{"formula": "AlCo2Ta", "sg": "P4/mmm", "xc": "AM05", "volume [Å³ per atom]": 12.4}
{"formula": "GaTlMg2Li2O6", "sg": "C2", "case": "under biaxial strain of +1.5% in the (001) plane", "xc": "r2SCAN+D3(BJ)", "volume [Å³ per atom]": 10.0}
{"formula": "AuGaTe2", "sg": "I-42d", "xc": "HSE06", "volume [Å³ per atom]": 29.9}
{"formula": "K4H2ClBr", "sg": "P2/m", "case": "under biaxial strain of -1.5% in the (001) plane", "xc": "r²SCAN", "volume [Å³ per atom]": 28.0}
{"formula": "Pt3IrTi4Ge4", "sg": "P-43m", "xc": "PET-OMAD-S (machine-learned potential)", "volume [Å³ per atom]": 17.2}
{"formula": "Au5InSb", "sg": "P4/mmm", "xc": "PET-OMat-S (machine-learned potential)", "volume [Å³ per atom]": 20.9}
{"formula": "HfHgLaAs3", "sg": "P21/m", "xc": "r²SCAN", "volume [Å³ per atom]": 23.5}
{"formula": "LiAgGa2S4", "sg": "I-42m", "xc": "r²SCAN", "volume [Å³ per atom]": 20.6}
{"formula": "CsCl-type AlPd", "xc": "optB88-vdW", "volume [Å³ per atom]": 14.7}
{"formula": "CuFeS", "sg": "P4/nmm", "xc": "r²SCAN", "volume [Å³ per atom]": 13.0}
{"formula": "Ag2CuTaTe4", "sg": "P-42m", "case": "at 3 GPa", "xc": "PBEsol", "volume [Å³ per atom]": 26.5}
{"formula": "Ga4InP3As2", "sg": "R3m", "case": "uniaxially strained by +1% along [11-20]", "xc": "HSE06", "volume [Å³ per atom]": 22.6}
{"formula": "In2CdGeAs4", "sg": "I-42m", "xc": "SG4", "volume [Å³ per atom]": 26.5}
{"formula": "ZrPdAl", "sg": "Imma", "xc": "EAM (force field)", "volume [Å³ per atom]": 18.1}
{"formula": "CuCa2Sr", "sg": "P4mm", "xc": "PET-OMat-S (machine-learned potential)", "volume [Å³ per atom]": 34.2}
{"formula": "Bi4Se2S", "sg": "R-3m", "case": "at 4.5 GPa", "xc": "rVV10", "volume [Å³ per atom]": 28.4}